[r2SCAN+rVV10] SiF4/β-Si3N4(0001) with 6.0 OH and 6.0 NH per nm², coverage 0.67 per nm², intact (remark: the surface is metastable, as it has a lower form): shortest non-bonded adsorbate Si to surface O distance = 3.15 angstrom, largest Δr(Si–F) upon adsorption = 0.012 angstrom
[transition-state theory on ωB97M-V//r2SCAN+rVV10] OH-terminated α-cristobalite SiO2(101), 4.9 single SiOH/nm², reaction O-GaMe2* + O3 → O-GaMe(CH2-OOOH)* (oxidant's insertion; following O-H* + GaMe3 → O-GaMe2* + CH4; the grafted Ga is bonded to one O and one OH of the surface), 1.63 nm² cell (remark: not checked against measurements; one determinant describes ozone poorly): log10 r (r in s⁻¹ per free site), from the gas phase at 1 Torr and 100 °C = -6.1, log10 r (r in s⁻¹ per free site), from the gas phase at 1 Torr and 200 °C = -4.4, log10 r (r in s⁻¹ per free site), from the gas phase at 1 Torr and 300 °C = -3.3, log10 r (r in s⁻¹ per free site), from the gas phase at 1 Torr and 400 °C = -2.5
[r2SCAN+rVV10] Mo(NMe2)4 adsorbed on Si(100)-(2×1), with one H on each dimer atom, coverage 0.85 per nm², intact (remark: the gap nearly closes, so it's sensitive to the cell and method): net Bader charge of the adsorbate = 0.13 e, change in vacuum level on adsorption = -0.71 eV
[r2SCAN+rVV10] Si(001)-(2×1)-H surface, reaction H* + H* → H2(g) (recombinative desorption) at facing atoms of two dimer rows (Si-H and Ge-H), 2.36 nm² cell (remark: not checked against measurements; the path was followed in a higher electronic state): energy of reaction to the adsorbed products (desorption not included) = 2.02 eV, desorption energy E_des (gaseous product) = 0.03 eV
[harmonic transition-state theory on r2SCAN+rVV10//rev-vdW-DF2] reaction Al(C2H5)2* + TaBr5* → Al(C2H5)2Br* + TaBr4* on the Al-terminated Al3Ta(110) surface (remark: the same calculation in rev-vdW-DF2 missed its lab check on barriers; a lower minimum lies just before the saddle): log10 of the forward rate constant in site⁻¹ s⁻¹ at 200 °C and unit coverages = 11.3, log10 of the forward rate constant in site⁻¹ s⁻¹ at 300 °C and unit coverages = 11.3, log10 of the forward rate constant in site⁻¹ s⁻¹ at 400 °C and unit coverages = 11.3
[DFT-r2SCAN] amorphous Ta2N with one added Ti atom, relaxed from the largest voids, mean over sites (remark: a learned potential made the glass): Bader effective charge of Ti at its stable site, positive for electron loss = 1.35 e, QTAIM atomic volume of Ti at the equilibrium position = 9.4 Å3, Ti magnetic moment at the energy minimum = 0.0 μB, minimum interatomic distance to Ti at its resting site = 2.00 angstrom
[r2SCAN+rVV10//rev-vdW-DF2] surface reaction Al(N(CH3)2)3Cl(ads) → Al(N(CH3)2)3(ads) + Cl(ads) on Al3Sc(111) with mixed Al/Sc termination (remark: the same calculation in rev-vdW-DF2 missed its lab check): forward barrier Ea,fwd, referenced to the adsorbed reactant = 0.71 eV
[DFT-HSE06] α-quartz germania, vacancy on the oxygen sublattice next to a hydrogen interstitial, charge 0, spin 1/2, about C1 symmetry, nucleus: Ge with 3 O at 1.79 to 1.81 Å, with the most spin (remark: this charge is never the stable one): ⁷³Ge quadrupolar coupling constant = 34.8 MHz, asymmetry of the EFG tensor = 0.21, atomic spin population (Voronoi partitioning) = 0.384 electrons, Ns↑ − Ns↓ in the atom's PAW sphere = 0.188 electrons, site-projected net spin of p character (PAW sphere) = 0.104 electrons, d-projected spin magnetization within the atom's PAW sphere = 0.002 electrons
[PBE0-D3(BJ)//ωB97X-D3(BJ)] gas-phase dissociative ionization e⁻ + MoPhCl5 → MoCl5 + Ph⁺ + 2 e⁻ (remark: not checked against measurements): thermochemical threshold Eth(0 K) = 8.99 eV
[r2SCAN-D4//ωB97X-D3(BJ)] gas-phase dissociative electron attachment e⁻ + Sn(dmamp)2 → Sn(dmamp) + dmamp⁻, dmamp: 1-dimethylamino-2-methyl-2-propoxo (remark: not checked against measurements): thermochemical threshold Eth(0 K) = 1.97 eV
[harmonic transition-state theory on optB88-vdW//rev-vdW-DF2] step Co(CH3NC(CH3)NCH2)* → Co* + CH3NC(CH3)NCH2* on the Al/Co-terminated CoAl(110) surface (remark: the same calculation in rev-vdW-DF2 missed its lab check on barriers; the program warned about an electronic state): log10 of the rate constant of the forward reaction in s⁻¹ at 200 °C = 5.8, log10 of the rate constant of the forward reaction in s⁻¹ at 300 °C = 7.0, log10 of the rate constant of the forward reaction in s⁻¹ at 400 °C = 7.9, log10 of the reverse rate constant in s⁻¹ at 300 °C, per site at unit coverages = 7.9
[PBEsol ΔSCF on r2SCAN+rVV10 geometries] hydroxylated α-Al2O3(0001), with 15.3 bridging OH per nm², surface O atom (bonded to H and 2 Al, and to Al of the adsorbate; donating 2 H bonds to O; 0.1 Å above the adsorbate-free surface's top heavy atom) beside the adsorbed product of the step O-AlMe2* + H2O → O-AlMe(OH)* + CH4 (earlier: AlMe3 monomer binds at O-H and loses Me as CH4), coverage 0.73 per nm² (remark: its lab check passed, but had no case like this; the product may have lower forms): O 1s binding energy (referenced to the vacuum level of the adsorbate-free surface, calibrated to one measured line) = 536.17 eV, ΔEB(O 1s) relative to the substrate line = 1.83 eV
[rev-vdW-DF2] TiH(NH2) adsorbed on the N/Ti-terminated TiN(100) surface: d_N–H of the adsorbed species = 1.02 angstrom
[r2SCAN with HSE06 band edges] B-Ta2O5 (C2/c), N on O's site, on the 8f site with 2 Ta neighbours at a mean 1.92 Å (remark: this method missed its lab check on levels): zero-phonon line (ZPL) for electron capture at q = 0 = 2.80 eV, reorganisation energy λ for electron capture by a centre of charge 0 = 1.06 eV, average phonon energy for electron capture in charge state 0 = 60 meV, lower limit of the Huang-Rhys parameter for electron capture at q = 0 = 17.8, classical CC-diagram barrier to nonradiative electron trapping by a defect of charge 0 = 0.71 eV, emission linewidth at 300 K for electron capture by the 0 charge state = 0.66 eV
[HSE06 ΔSCF on r2SCAN geometries] low-density amorphous structure of InGaZnO4 at 5.53 grams per cubic centimetre, O atom (of a hydroxyl; neighbours Ga at 1.92 Å (which has 4 O), Ga at 1.92 Å (4 O); H at 0.983 Å; 0.98 Å from the defect) at interstitial H (charge -1; as a hydroxyl; nearest metals Ga at 2.3 Å, Ga at 2.4 Å, Ga at 3.0 Å, Ga at 3.0 Å and Ga at 3.1 Å) (remark: a learned potential made the glass; metals trap two of the electrons, and in HSE06 such forms are almost never as stable as charge +1; includes a lasting rearrangement of the glass; without the cell's charged background, about 0.2 eV higher per unit of positive charge): EB(O 1s) − ⟨EB(O 1s, defect-free film)⟩ = 1.95 eV
[optB88-vdW//rev-vdW-DF2] cyclo[CH(Si)CHCHCHCH] adsorbed on Si/Ti-terminated Ti5Si3(0001) (remark: the same calculation in rev-vdW-DF2 missed its lab check; the program warned about an electronic state; some starts fell apart, so it may be short-lived): formation energy w.r.t. SiH4(g) + CH4(g) + H2(g) = 4.63 eV
[RPBE molecular dynamics] Cu(111) without adsorbates, one impact of a neutral 15 eV Ar atom, incident along the normal, aimed at a point 0.1 Å from the highest Cu atom, on a line that passes 0.10 Å from Cu at the top and 1.36 Å from Cu 2.1 Å below the top, slab at 0 K (remark: not checked against measurements; one trajectory, not a mean): Ar kinetic energy after reflection = 2.67 eV, fraction of incident energy retained by the reflected Ar = 17.8 %
[RPBE on r2SCAN+rVV10 geometries] Hf single atom on pristine 1H-phase WSe2 monolayer, free-standing (remark: not checked against measurements; a trap on the path costs more to leave; the highest hop lies on one face, not in the crossing; assumes that the spin changes freely): cross-layer diffusion barrier starting at the landing site = 0.40 eV
[ωB97X-D3(BJ)] gaseous ZrPhCl3⁺, doublet, cation of: trichloro(phenyl)zirconium: Zr–C distance (center to ligand) = 2.354 angstrom, Zr–Cl distance (center to ligand) = 2.282 angstrom, smallest C–Zr–Cl valence angle = 105 °, maximum C-Zr-Cl angle = 106 °, Cl-Zr-Cl bond angle (min.) = 113 °, largest chlorine–zirconium–chlorine bond angle = 114 °
[PBEsol on r2SCAN geometries] Y on Ru's site in amorphous Ru50Ta50, mean over sites (remark: not checked against measurements; a learned potential made the glass; only 2 sites gave a value; sites were chosen for an easy hop of the host's atom): vacancy binding energy, Eb, with a neighbouring Ru vacancy (positive if attractive) = 1.05 eV
[RPBE on rescaled rev-vdW-DF2 geometries] Ta_Zr defect 1.1 Å beneath the Si-terminated (021) surface of ZrSi2, axes c < a < b (remark: the same calculation in rev-vdW-DF2 missed its lab check on pure metals): substitutional formation energy E_form (Ta supplied by solid tantalum, Zr removed to solid zirconium) = 0.89 eV, seg. energy (ref. like site at depth 4.6 Å, negative favors this site) = -0.12 eV
[r2SCAN-D4//ωB97X-D3(BJ)] H2O oxidative addition at the (acac)Ir fragment to form (acac)IrH(OH) in the gas phase, acac: acetylacetonate (remark: the same calculation in ωB97M-V missed its lab check on activation energies): ΔH‡(298 K) relative to separated reactants on the singlet surface = -80.0 kJ mol⁻¹
[HSE06 on r2SCAN+rVV10 geometries] Cd-doped polar orthorhombic HfO2 (Pca2₁) with Cd on 6.25% of cation sites and charge-compensating vacancies on 3.12% of O sites, stress-free, one quasi-random Hf30Cd2O62 cell, uniform polarization reversal with the polar and spacer layers swapping roles: calculated band gap Eg (at the transition state) = 4.9 eV
[DFT-r2SCAN] amorphous In-Ga-Zn oxide (In:Ga:Zn = 1:3:2), O atom (bonded to 2 Ga and 1 Zn; 3.11 Å from the defect) at an O vacancy (charge 0; the missing O was bonded to 3 Ga; nearest metals Ga at 1.4 Å, Ga at 1.6 Å, Ga at 3.3 Å, Zn at 3.3 Å and Zn at 3.3 Å) (remark: such values missed their lab check; a learned potential made the glass): C_Q (e²qQ/h) of ¹⁷O = 4.00 MHz, asymmetry ηQ of the quadrupole coupling tensor = 0.52
[LAK on r2SCAN geometries] amorphous indium gallium zinc oxide with an atomic ratio of In:Ga:Zn = 1:2:1, O atom (neighbours Ga at 1.84 Å (which has 3 O), Ga at 1.90 Å (4 O), Ga at 1.92 Å (4 O); 2.83 Å from the defect) at an O vacancy (charge +1; the missing O was bonded to 3 Ga; nearest metals Ga at 1.8 Å, Ga at 1.9 Å, Ga at 2.1 Å, Zn at 2.7 Å and Ga at 3.6 Å) (remark: a learned potential made the glass; this form is never the stable one in HSE06): Ns↑ − Ns↓ in the atom's PAW sphere = 0.007 electrons, spin-up minus spin-down p occupancy of the atom's PAW sphere = 0.060 electrons
[r2SCAN+rVV10] rock-salt Al0.67Sc0.33N with 12.5% Hf substitution and 4.17% compensating cation vacancies (both per cation site), stress-free, one quasi-random Al24Sc16Hf6N48 cell (remark: this method missed its lab check): total energy relative to the wurtzite structure = 17.7 meV per formula unit
[LAK] orthorhombic chromium tetraboride (Immm, no. 71), r2SCAN structure, axes a < b < c (remark: the lattice has imaginary phonons at 295 K in one or more functionals): average carrier speed at the Fermi level = 4.94 ×10⁵ m/s
[r2SCAN+rVV10 on rescaled rev-vdW-DF2 geometries] single Pt dopant replacing a host atom 5.2 Å under the Rh(110) surface (remark: the same calculation in rev-vdW-DF2 missed its lab check on pure metals): substitutional formation energy E_form (Pt supplied by solid platinum, Rh removed to solid rhodium) = -0.06 eV
[DD-PBE0] oxygen vacancy in amorphous In–Ga–O (In:Ga = 3:1) (remark: a learned potential made the glass; not checked against measurements): standard deviation over sites of the lowest single-hop vacancy migration barrier, charge +2 = 0.22 eV
[DFT-HSE06] 3C-SiC (F-43m), Ir on Si's site (remark: spin-orbit coupling matters here, and is left out; less sure for a partly filled d or f shell): (+/0) charge transition level above the VBM = 1.86 eV, (+/0) charge transition level below the CBM = 0.37 eV
[HISS] N on O's site in amorphous In-Ga-Zn oxide (In:Ga:Zn = 3:1:2), at an O site originally bonded to Zn at 1.94 Å, Ga at 1.95 Å, Zn at 2.06 Å, In at 2.24 Å, Fermi level at the conduction band minimum, against ½N2 and ½O2 (remark: a learned potential made the glass; not checked against measurements, and a related check on crystals missed; one site in one model; may include the glass's own relaxation): E_f (q = +1) = 5.47 eV, E_f (q = -1) = 3.13 eV
[a collision-limit estimate on ωB97M(2)//PBE0-D3(BJ)] the gas-phase reaction TaPhF4 → TaF4 + Ph (remark: not checked against measurements): upper-limit estimate of log10(k∞ / s⁻¹) at T = 200 °C = -18.5, upper-limit estimate of log10(k∞ / s⁻¹) at T = 300 °C = -11.8, upper-limit estimate of log10(k∞ / s⁻¹) at T = 400 °C = -7.1